DFT results

compound	case	theory	closest Al(ads)–Rh(surf) contact [Å]	shortest bond between an Al atom of the adsorbate and an Al atom of the surface [Å]	intramolecular Al–Cl bond length of the adsorbed species [Å]
AlCl on Al/Rh-terminated RhAl(110) with 5.9 preadsorbed Al(CH₃) per nm²	surface cell area 1.01 nm²	rev-vdW-DF2	2.40	2.76	2.18